Computed values

Within PBEsol, interstitial O at the (112)[1-10] symmetric tilt grain boundary in θ-CuAl2 (one solute atom per 0.83 nm²) (remark: not checked against measurements; the fracture surfaces are metastable) is found to have a Rice-Wang change in the work of separation per solute atom (negative if embrittling) (solute left where the cleavage finds it) of -0.03 eV. Within HSE06, interstitial H in θ-Al2O3 (C2/m) (charge 0, spin 1/2, about Cs symmetry, nucleus: H with 1 O at 1.52 Å, part of the defect and with the most spin) (remark: this charge is never the stable one) is found to have an isotropic ¹H hyperfine coupling a of 950 MHz, an axial ¹H hyperfine coupling b (A∥ = a + 2b) of 8.05 MHz, a net spin on the atom (in its Voronoi cell) of 0.540 electrons, a net s spin on the atom (in its PAW sphere) of 0.248 electrons and a net p spin on the atom (in its PAW sphere) of 0.008 electrons. O vacancy with 2 added H atoms near the amorphous HfO2/amorphous InGa3Zn2O8 interface (0.2 Å deep in a-HfO2, measured from interface 1) was studied in HISS (remark: one site in one model; shallow levels aren't counted; the passivant doesn't stay bonded at the defect), where its stable charge across the gap of amorphous InGa3Zn2O8 equals 4 e. the gas-phase reaction TaF4(NiPr2) → TaF4(NHiPr) + propene was studied in ωB97M(2)//PBE0-D3(BJ) (remark: not checked against measurements), where its reaction enthalpy at 298 K equals 72.5 kJ/mol.